First-principles data

According to rev-vdW-DF2, the band of the O-H stretch of hydrogen-bonded OH bonded to Si (the higher in wavenumber of 2 such; one mode per cell) at the reacting site after the step O-H* + SiMe3(OMe) → O-SiMe2(OMe)* + CH4 on OH-terminated α-cristobalite SiO$_{2}$(101) with 4.9 single Si-OH groups per nm² (1.6 nm² cell) (remark: the product may have lower forms) has a mean length of the stretching bonds of 0.985 Å.